Relaxed structures from a DFT study of the ligand transfer F* + SiCl4 → Cl* + SiFCl3, which hands Cl to a top Al atom (originally bonded to 3 O and 3 F; already with 2 Cl in place of as many F) on fluorinated α-Al2O3(0001), with 15.3 F per nm²

They can include metastable forms and reference structures, such as a clean host or a free molecule. Learned potentials proposed many of the starting structures, and made any amorphous part.

A slab (Al42Cl6F40O42Si), relaxed in r2SCAN+rVV10 with the first 28 atoms held:
131
Lattice="12.5758 0 0 -6.2879 10.891 0 0 0 25" pbc="T T F"
F 10.91 0.639 6
F 1.387 1.123 6.001
F 3.873 1.349 6.001
F 6.419 2.195 6.001
F 9.472 2.679 6
F -0.618 2.905 6
F 1.928 3.751 6
F 4.981 4.235 6
F 7.466 4.461 6
F -2.563 5.307 6
F 0.489 5.791 6
F 2.975 6.017 6
F 5.521 6.863 6
F -4.002 7.347 6
F -1.516 7.573 6
F 1.03 8.419 6.001
F 4.082 8.903 6
F 6.568 9.129 6
F -3.462 9.975 6
F -0.409 10.459 6
F 2.077 10.684 6
Al 5.391 1.038 6.824
Al 0.899 2.593 6.824
Al 8.984 4.149 6.824
Al 4.492 5.705 6.824
Al 0.001 7.261 6.824
Al -4.491 8.817 6.824
Al 3.594 10.373 6.824
Al 6.287 3.631 7.148
Al 0.901 9.854 7.149
Al 2.695 0.518 7.156
Al 10.783 2.073 7.158
Al 1.795 5.185 7.153
Al -2.694 6.743 7.15
Al 5.39 8.299 7.156
O 4.281 0.075 8.062
O 6.781 0.561 8.057
O 9.614 0.925 8.071
O -0.208 1.624 8.094
O 2.279 2.101 8.078
O 5.11 2.48 8.06
O 7.871 3.191 8.059
O 10.372 3.667 8.063
O 0.62 4.029 8.067
O 3.378 4.739 8.064
O 5.877 5.222 8.061
O 8.702 5.595 8.061
O -1.108 6.3 8.055
O 1.389 6.779 8.06
O 4.213 7.146 8.06
O 6.973 7.861 8.067
O -3.104 8.338 8.065
O -0.273 8.701 8.054
O 2.484 9.415 8.059
O 4.983 9.898 8.082
O -4.767 10.262 8.083
Al 8.087 1.56 8.871
Al 3.59 3.106 8.879
Al -0.898 4.672 8.872
Al 7.18 6.228 8.876
Al 2.694 7.783 8.874
Al -1.787 9.332 8.871
Al -6.283 10.882 8.92
Al 5.392 1.034 9.415
Al 8.979 4.16 9.416
Al 4.482 5.702 9.418
Al 0.004 7.257 9.414
Al -4.486 8.824 9.435
Al 3.6 10.379 9.436
Al 0.891 2.574 9.454
O 8.36 0.119 10.23
O 3.876 1.677 10.228
O 6.685 2.043 10.232
O 9.173 2.522 10.222
O 4.699 4.077 10.236
O 7.462 4.786 10.235
O -2.286 5.172 10.21
O 0.211 5.624 10.226
O 2.961 6.328 10.231
O 5.796 6.698 10.224
O 8.296 7.195 10.247
O -1.514 7.892 10.221
O 1.309 8.259 10.226
O 3.798 8.727 10.221
O -3.165 9.819 10.248
O -0.661 10.284 10.206
O 11.191 0.503 10.302
O 1.12 0.935 10.33
O -0.634 3.222 10.26
O 2.196 3.586 10.251
O 6.557 9.442 10.258
Al 5.366 8.266 11.149
Al 0.912 9.851 11.141
Al 2.755 0.52 11.181
Al 10.722 2.113 11.174
Al 6.282 3.638 11.152
Al 1.786 5.187 11.159
Al -2.689 6.75 11.151
Al 8.043 1.559 11.462
Al 3.598 3.127 11.473
Al -0.914 4.683 11.463
Al 7.189 6.219 11.472
Al 2.682 7.772 11.467
Al -1.755 9.33 11.459
Al 6.26 10.842 11.552
F -2.08 3.621 12.241
F -2.108 10.862 12.245
F 7.034 0.392 12.292
F 9.537 1.259 12.306
F 2.621 1.952 12.328
F 5.11 2.813 12.307
F 7.583 3.03 12.3
F 0.594 4.383 12.313
F 3.095 4.587 12.309
F 6.155 5.067 12.298
F 8.706 5.924 12.305
F -1.374 6.152 12.292
F 1.642 6.629 12.296
F 4.187 7.413 12.29
F 6.651 7.654 12.315
F -2.755 8.169 12.313
F -0.244 8.996 12.286
F 2.225 9.258 12.284
F 5.127 9.682 12.264
Cl -0.398 1.631 12.923
Cl -4.653 10.219 12.869
Cl 4.704 5.547 15.158
Cl 2.451 7.959 15.279
Cl 5.669 8.697 15.402
Si 4.262 7.353 15.95
Cl 4.213 7.213 17.966

A slab (Al42Cl3F39O42), relaxed in r2SCAN+rVV10 with the first 28 atoms held:
126
Lattice="12.5758 0 0 -6.2879 10.891 0 0 0 25" pbc="T T F"
F 10.91 0.639 6
F 1.387 1.123 6.001
F 3.873 1.349 6.001
F 6.419 2.195 6.001
F 9.472 2.679 6
F -0.618 2.905 6
F 1.928 3.751 6
F 4.981 4.235 6
F 7.466 4.461 6
F -2.563 5.307 6
F 0.489 5.791 6
F 2.975 6.017 6
F 5.521 6.863 6
F -4.002 7.347 6
F -1.516 7.573 6
F 1.03 8.419 6.001
F 4.082 8.903 6
F 6.568 9.129 6
F -3.462 9.975 6
F -0.409 10.459 6
F 2.077 10.684 6
Al 5.391 1.038 6.824
Al 0.899 2.593 6.824
Al 8.984 4.149 6.824
Al 4.492 5.705 6.824
Al 0.001 7.261 6.824
Al -4.491 8.817 6.824
Al 3.594 10.373 6.824
Al 6.292 3.631 7.147
Al 1.794 5.178 7.145
Al -2.697 6.739 7.146
Al 0.894 9.858 7.149
Al 2.672 0.515 7.159
Al 10.796 2.058 7.169
Al 5.402 8.322 7.161
O 9.576 0.92 8.041
O 2.311 2.143 8.034
O 6.98 7.828 8.044
O 4.282 0.082 8.066
O 6.774 0.554 8.07
O -0.203 1.639 8.084
O 5.124 2.489 8.061
O 7.87 3.192 8.067
O 10.371 3.662 8.074
O 0.624 4.05 8.07
O 3.38 4.764 8.075
O 5.876 5.225 8.068
O 8.714 5.585 8.066
O -1.109 6.295 8.075
O 1.384 6.773 8.069
O 4.213 7.15 8.072
O -3.095 8.323 8.062
O -0.285 8.704 8.068
O 2.472 9.403 8.076
O 4.965 9.877 8.108
O -4.768 10.251 8.067
Al 2.69 7.772 8.819
Al 8.09 1.559 8.877
Al 3.601 3.123 8.865
Al -0.899 4.651 8.887
Al 7.197 6.215 8.866
Al -1.808 9.343 8.873
Al 0.009 0.021 9.124
Al 5.403 1.049 9.404
Al 0.91 2.59 9.411
Al 8.984 4.133 9.43
Al 4.492 5.71 9.424
Al -0.043 7.251 9.421
Al -4.489 8.813 9.382
Al 3.596 10.391 9.424
O 8.336 0.096 10.245
O 11.125 0.485 10.21
O 1.184 1.014 10.184
O 3.899 1.694 10.213
O 6.699 2.04 10.238
O 9.196 2.505 10.241
O 2.217 3.615 10.241
O 4.706 4.086 10.245
O 7.452 4.781 10.236
O -2.287 5.135 10.25
O 5.765 6.726 10.249
O 8.283 7.174 10.24
O 1.243 8.287 10.227
O 6.646 9.43 10.205
O -3.197 9.819 10.213
O -0.598 3.211 10.27
O 0.218 5.641 10.272
O 2.976 6.357 10.293
O -1.541 7.893 10.254
O 3.802 8.698 10.328
O -0.73 10.323 10.267
Al 2.669 0.578 10.987
Al 5.515 8.434 11.01
Al 10.83 1.969 11.136
Al 6.288 3.622 11.158
Al 1.796 5.167 11.182
Al -2.715 6.723 11.167
Al 0.836 9.905 11.174
Al 2.543 7.826 11.369
Al 8.101 1.568 11.471
Al 3.595 3.108 11.469
Al -0.912 4.636 11.488
Al 7.159 6.218 11.463
Al -1.871 9.339 11.479
F 7.052 0.428 12.323
F 9.603 1.21 12.302
F 2.558 1.925 12.259
F 5.106 2.782 12.303
F 7.601 3.032 12.307
F -1.902 3.437 12.304
F 0.617 4.387 12.342
F 3.111 4.564 12.331
F 6.132 5.062 12.303
F 8.663 5.907 12.314
F -1.414 6.105 12.324
F 6.565 7.649 12.305
F -2.866 8.156 12.309
F -0.35 9.081 12.332
F 2.159 9.222 12.323
F -2.569 10.738 12.318
F 1.782 6.644 12.38
F 4.905 9.328 12.493
Cl -0.193 1.239 12.965
Al 5.379 10.298 13.925
Cl 7.079 9.43 14.781
Cl 3.653 10.473 15.077
